Formula; Space group; System; Functional; Remark; Conduction band minimum below the vacuum level [eV]
Na2HgF4; No. 12; (001) surface plane, d_slab = 15.3 Å; r2SCAN; -; 3.88
Sr2YSbO6; No. 148; (11-20) surface plane, d_slab = 11.7 Å; HISS; -; 2.38
Mg2MnCl6; C2/m; sheet, 1 layer; r2SCAN; -; 3.76
Al5P3As2; No. 8; (010) surface plane, d_slab = 5.9 Å; r2SCAN; -; 5.02
NaSO4; No. 2; (001) surface plane, d_slab = 11.5 Å; LDA; -; 2.95
KLuO2; R-3m; (11-20) surface, 6.7 Å film; GAM; -; 1.62
TlCrOsO6; No. 149; (11-20) surface plane, d_slab = 5.1 Å; EV93; -; 4.31
CdSn5O6; No. 6; free-standing 2D crystal, 1-layer; PBEsol+D3(BJ); doubtful; 3.21
KGaH2; No. 63; (001) surface plane, d_slab = 13.5 Å; r2SCAN+D3(BJ)-ATM+SOC; -; 2.51
Rb2LiCrI6; No. 164; (10-10) surface plane, d_slab = 6.8 Å; r2SCAN+rVV10; -; 4.06
MgZn2O3; No. 164; (10-10) surface plane, d_slab = 10.4 Å; LDA; -; 5.59
Ge9C; No. 44; (100) surface plane, d_slab = 7.7 Å; WC; -; 4.48
In4S2Se3Te; -; neutral Te-on-S antisite (site 1 of 2) in a sheet, 20-atom cell; HLE16; doubtful; 6.40
Cs2SnCl2At2; No. 139; (100) surface plane, d_slab = 8.3 Å; HSE06; -; 2.59
GeSiO4; P-421m; (001) surface, 16.8 Å film; LDA; -; 5.57
LaIrCoO6; No. 149; (11-20) surface plane, d_slab = 10.1 Å; r2SCAN; doubtful; 5.97